First-principles data

Task: estimate the DFT-LDA result for the (100) surface of TiVO4 in I-4m2 (3.8 Å film).
Answer: D(E) averaged from about 0.2 eV below to about 0.2 eV above E_F 0.614 states/eV per atom, DOS spin polarization near E_F 68.82 % and maximum local spin moment 0.508 μ_B

Q: What does DFT (PBEsol) give for the (111) surface of Ag in Fm-3m (7.2 Å film) (remark: doubtful)?
A: The D(E) averaged from about 0.2 eV below to about 0.2 eV above E_F is 0.313 states/eV per atom.

Q: What does DFT (PBEsol) give for Ti in P6/mmm?
A: The D(E) averaged from about 0.2 eV below to about 0.2 eV above E_F is 0.963 states/eV per atom and the ⟨v_F⟩ is 2.297 10⁵ m/s.

Task: estimate the DFT (PBE) result for the (110) surface of Ti2ZnSn in Pmmm (4.7 Å film).
Answer: D(E) averaged from about 0.2 eV below to about 0.2 eV above E_F 1.339 states/eV per atom

Task: estimate the DFT (PBEsol) result for hexagonal TiCrP in P6̄2m, hexagonal.
Answer: D(E) averaged from about 0.2 eV below to about 0.2 eV above E_F 0.527 states/eV per atom

Task: estimate the DFT-LDA result for tetragonal SnCuO₂ in P4mm, tetragonal.
Answer: D(E) averaged from about 0.2 eV below to about 0.2 eV above E_F 0.484 states/eV per atom and ⟨v_F⟩ 3.074 10⁵ m/s

Task: estimate the DFT (PBE) result for the (110) surface of Rh in Fm-3m (8.0 Å film).
Answer: D(E) averaged from about 0.2 eV below to about 0.2 eV above E_F 1.626 states/eV per atom

Q: What does RPBE give for the (0001) surface of C40 NbSi₂ in P6₂22, hexagonal (8.8 Å slab)?
A: The D(E) averaged from about 0.2 eV below to about 0.2 eV above E_F is 0.787 states/eV per atom.

Task: estimate the DFT (PBEsol) result for the (100) surface of BaMgSi in P4/nmm (6.9 Å film).
Answer: D(E) averaged from about 0.2 eV below to about 0.2 eV above E_F 0.527 states/eV per atom

Q: What does DFT (PBE) give for the (110) surface of Mg3La in Fm-3m (10.5 Å film)?
A: The D(E) averaged from about 0.2 eV below to about 0.2 eV above E_F is 0.727 states/eV per atom.

Q: What does PBE+D3(BJ) give for the (10-10) surface of SiC in P63/mmc (12.5 Å film)?
A: The D(E) averaged from about 0.2 eV below to about 0.2 eV above E_F is 0.377 states/eV per atom.

Q: What does DFT (PBE) give for the (0001) surface of D019 MgCd₃ (10.1 Å slab) (remark: doubtful)?
A: The D(E) averaged from about 0.2 eV below to about 0.2 eV above E_F is 0.292 states/eV per atom.